Computed values

When the removal of one surface atom as GaCl3(g) on HCl/a-InGaZnO₄ (coverage 12.0 nm⁻², clean starting surface) (1.16 nm² supercell) is calculated with RPBE//r2SCAN+rVV10 (remark: not checked against measurements; a rebuilt layer, which a real surface needn't reach; an upper bound; one patch of a glass that a learned potential made), the lowest removal energy found among the sites, with any ligands supplied by the surface is 1.54 eV.

When the removal of one surface atom as SiCl(g) on Si₀.₅Ge₀.₅(100)-(2×1) with its dimer atoms each bearing one Cl (1.23 nm² supercell) is calculated with RPBE//r2SCAN+rVV10 (remark: not checked against measurements; an upper bound; one random arrangement of the alloy), the lowest removal energy found among the sites, with any ligands supplied by the surface is 4.19 eV.

When the removal of one surface atom as RuCl4(g) on initially bare RuO₂(110), after replacing 3.4 O per nm² by 2 Cl each (1.18 nm² supercell) is calculated with r2SCAN+rVV10 (remark: not checked against measurements; an upper bound; its electronic state is in doubt; r2SCAN+rVV10's magnetism here may be an artefact), the lowest removal energy found among the sites, with any ligands supplied by the surface is 7.20 eV.

When the removal of one surface atom as H2O(g) on rearranged OH-terminated amorphous Al₂O₃ after adsorption of 0.9 HCl/nm² (1.11 nm² supercell) is calculated with HSE06//r2SCAN+rVV10 (remark: not checked against measurements; a rebuilt layer, which a real surface needn't reach; an upper bound; one patch of a glass that a learned potential made), the lowest removal energy found among the sites, with any ligands supplied by the surface is 1.04 eV.

When the removal of one surface atom as MgF2(g) on initially bare MgO(100), after replacing 5.7 O per nm² by 2 F each (1.41 nm² supercell) is calculated with rev-vdW-DF2//r2SCAN+rVV10 (remark: not checked against measurements; a rebuilt layer, which a real surface needn't reach; an upper bound), the lowest removal energy found among the sites, with any ligands supplied by the surface is 5.25 eV.

We ran r2SCAN+rVV10 on the removal of one surface atom as SiBr2(g) on Si(111), with one H on each top Si atom, after replacing 5.2 H per nm² by Br (1.15 nm² cell) (remark: not checked against measurements; an upper bound) and found that its lowest removal energy found among the sites, with any ligands supplied by the surface is 6.11 eV.

We ran RPBE//r2SCAN+rVV10 on the removal of one surface atom as Ti(g) on rearranged form of bare C54-TiSi2(001), after adsorbing 23.0 H per nm² (1.57 nm² supercell) (remark: not checked against measurements; a rebuilt layer, which a real surface needn't reach; an upper bound) and found that its lowest removal energy found among the sites, with any ligands supplied by the surface is 6.49 eV.

When the removal of one surface atom as AlH3(g) on Al(111) slab, initially bare, with H surface coverage of 10.9 atoms per square nanometre (0.83 nm² supercell) is calculated with r2SCAN+rVV10 (remark: not checked against measurements; a rebuilt layer, which a real surface needn't reach; an upper bound), the lowest removal energy found among the sites, with any ligands supplied by the surface is 1.69 eV.